DFT results

Calculations on a calcium/boron phosphide (110) Schottky junction with r2SCAN yield a γ_int of -1.67 J m-2.